RPBE predicts that Nb/Al(100) (single adatom) (remark: the same calculation in r2SCAN+rVV10 missed its lab check on metal adatoms; the adatom is metastable, as it's lower once it enters or rearranges the surface; functionals disagree on its spin) has an adatom adsorption energy, E_ads = E(slab+atom) − E(slab) − E(atom) of -4.462 eV.
RPBE gives a single cobalt adatom on a bare TaC(100) surface (remark: the same calculation in r2SCAN+rVV10 missed its lab check on metal adatoms; functionals disagree on its spin) an adatom adsorption energy, E_ads = E(slab+atom) − E(slab) − E(atom) of -2.680 eV.
r2SCAN+rVV10 gives C/Rh(100) (single adatom) (remark: not checked against measurements; the program warned about an electronic state) an adatom adsorption energy, E_ads = E(slab+atom) − E(slab) − E(atom) of -8.187 eV.
r2SCAN+rVV10 predicts that a single In adatom on bare GaN(10-10) (remark: this method missed its lab check on metal adatoms) has an adatom adsorption energy, E_ads = E(slab+atom) − E(slab) − E(atom) of -2.321 eV.